DFT results

| crystal | method | interfacial work of separation [J/m^2] | smallest cross-interface atomic separation [Å] | interface dipole [eV] |
|---|---|---|---|---|
| MgPSe$_3$(0001) on Bi$_2$O$_2$Se(112) | r2SCAN+rVV10 | 0.32 | 3.23 | -0.07 |